Simulation summary

Formula & Space group & Theory & Calculated electronic band gap [eV] & experiment \\
\hline
okayamalite (Ca₂SiB₂O₇) & - & DD-r²SCANH & 9.7 & - \\
CaRh₂O₄ & Pnma, No. 62 & HSE & 2.8 & - \\
K₂TiWO₆ & P4mm, No. 99 & HSE & 3.0 & - \\
KAu₃S₂ & P3̄m1, No. 164 & HSEsol & 2.1 & - \\
RbLuO₂ & R3̄m, No. 166 & r²SCANh & 4.7 & - \\
Ba4BiO2Br & P4mm & r²SCANh & 0.5 & - \\
MgPuO2(OH)4·2H2O & P-1 & HSE & 3.2 & - \\
AgPb₂SbSe₄ & Cmmm, No. 65 & r²SCAN+rVV10 & 0.0 & - \\
BaCuP & P6₃/mmc, No. 194 & r²SCAN & 0.0 & - \\
K₃InBr₃Cl & Pm3̄m, No. 221 & r²SCAN & 2.2 & - \\
Cs₃AlF₆ & R3̄c, No. 167 & r²SCAN & 6.7 & - \\
YbHF & P4/nmm, No. 129 & HSE & 2.3 & - \\
Ba₂Pd₁₅Ag₂ & R3̄m, No. 166 & r²SCAN & 0.0 & - \\
Zr2Br3Cl & Pm & DD-r²SCANH with spin-orbit coupling & 0.6 & - \\
LiTlSe₂ & I4̄2d, No. 122 & HSE & 1.7 & - \\
HgAu₂SiTe₄ & I222, No. 23 & r²SCAN+rVV10 & 0.1 & - \\
RbTlF₄ & P4/mmm, No. 123 & HSE & 3.9 & - \\
Ca2AuAs & Fm-3m & HSE & 0.4 & - \\
KB₂F₇ & P2₁/c, No. 14 & r²SCAN & 9.0 & - \\
NaAgCl₃ & Cc, No. 9 & HSEsol & 0.9 & - \\
t-ZrO₂ & - & HSE & 5.7 & band gap = 5.8 eV (tetragonal) \\
SbTeI & C2/m, No. 12 & HSE & 1.2 & SbTeI (phase not stated): optical gap = 1.28 eV (in the basal plane, E perpendicular to c) \\
Heusler Co2FeSn & Fm-3m & GGA-PBE & 0.0 & - \\
FeTaO₄ & P4̄2₁m, No. 113 & r²SCAN+U & 2.6 & - \\